formula, system, theory, remark, harmonic vibrational frequency of the O-H stretch [cm⁻¹], d_O-H [angstrom], QTAIM charge of H [e]
interstitial H in amorphous Ga-Zn oxide (Ga:Zn = 1:1), "charge +1, as a hydroxyl whose O is bonded to Ga at 1.83 Å, Zn at 1.97 Å, with the next O 1.66 Å from H", DFT (r2SCAN), a learned potential made the glass; this method's wavenumbers just missed their lab check, 3058, 0.997, 0.64
interstitial H in amorphous In-Ga-Zn oxide (In:Ga:Zn = 1:3:2), "charge -1, as a hydroxyl whose O is bonded to Zn at 2.06 Å, Ga at 2.07 Å, In at 2.50 Å, with the next O 2.34 Å from H", DFT (r2SCAN), a learned potential made the glass; this method's wavenumbers just missed their lab check, 3658, 0.971, 0.56
a-Ga2O3 with interstitial H, "charge -1, as a hydroxyl whose O is bonded to Ga at 1.89 Å, Ga at 2.05 Å, with the next O 1.76 Å from H", DFT (r2SCAN), a learned potential made the glass; this method's wavenumbers just missed their lab check, 3293, 0.985, 0.59
H interstitial in low-density amorphous InGaZnO4 (5.53 g/cm³), "charge +1, as a hydroxyl whose O is bonded to Ga at 1.92 Å, Zn at 2.09 Å, Zn at 2.13 Å, with the next O 2.02 Å from H", DFT (r2SCAN), a learned potential made the glass; this method's wavenumbers just missed their lab check, 3459, 0.979, 0.58
"hydrogen interstitial defect in a-In-Zn-O, In/Zn = 2/1", "charge +1, as a hydroxyl whose O is bonded to In at 2.13 Å, In at 2.16 Å, with the next O 1.73 Å from H", DFT (r2SCAN), a learned potential made the glass; this method's wavenumbers just missed their lab check, 3191, 0.992, 0.62
H_i in a-In-Ga-Zn-O (In:Ga:Zn = 5:1:3), "charge +1, as a hydroxyl whose O is bonded to Zn at 2.20 Å, In at 2.25 Å, In at 2.32 Å, In at 2.46 Å, with the next O 2.03 Å from H", DFT (r2SCAN), a learned potential made the glass; this method's wavenumbers just missed their lab check, 3544, 0.975, 0.59
a-In2O3 with interstitial H, "charge -1, as a hydroxyl whose O is bonded to In at 2.15 Å, In at 2.17 Å, with the next O 2.0 Å from H", DFT (r2SCAN), a learned potential made the glass; this method's wavenumbers just missed their lab check, 3580, 0.974, 0.60
interstitial H in amorphous In-Ga-Zn oxide (In:Ga:Zn = 3:2:1), "charge -1, as a hydroxyl whose O is bonded to Ga at 1.92 Å, In at 2.21 Å, with the next O 2.44 Å from H", DFT (r2SCAN), a learned potential made the glass; this method's wavenumbers just missed their lab check, 3709, 0.968, 0.59
interstitial H in amorphous In-Zn oxide (In:Zn = 5:1), "charge -1, as a hydroxyl whose O is bonded to Zn at 2.07 Å, In at 2.14 Å, with the next O 1.79 Å from H", DFT (r2SCAN), a learned potential made the glass; this method's wavenumbers just missed their lab check, 3147, 0.994, 0.61
H_i in a-In-Ga-Zn-O (In:Ga:Zn = 1:1:2), "charge -1, as a hydroxyl whose O is bonded to Zn at 2.03 Å, Zn at 2.07 Å, In at 2.48 Å, with the next O 2.37 Å from H", DFT (r2SCAN), a learned potential made the glass; this method's wavenumbers just missed their lab check, 3673, 0.970, 0.57
H_i in a-In-Ga-Zn-O (In:Ga:Zn = 2:3:1), "charge -1, as a hydroxyl whose O is bonded to Zn at 1.96 Å, Zn at 2.13 Å, with the next O 1.99 Å from H", DFT (r2SCAN), a learned potential made the glass; this method's wavenumbers just missed their lab check, 3650, 0.970, 0.57
interstitial H in amorphous In-Ga-Zn oxide (In:Ga:Zn = 1:4:1), "charge -1, as a hydroxyl whose O is bonded to Ga at 1.90 Å, Ga at 2.00 Å, with the next O 2.15 Å from H", DFT (r2SCAN), a learned potential made the glass; this method's wavenumbers just missed their lab check, 3741, 0.963, 0.58